DFT results

## cubic barium monoxide (#216), (211) slab
r²SCAN results
surface energy: 0.60 J/m2

## CsRbSn2O3 (R-3m), (0001) surface
r²SCAN results
remark: may be polar
surface energy: 0.43 J/m2

## rhombohedral Ga<sub>9</sub>Cu<sub>2</sub>Ir<sub>4</sub> (#146), (12-32) slab
r²SCAN results
surface energy: 1.29 J/m2

## orthorhombic Re<sub>6</sub>Hf<sub>2</sub>Y (#63), (001) slab
r²SCAN results
surface energy: 2.87 J/m2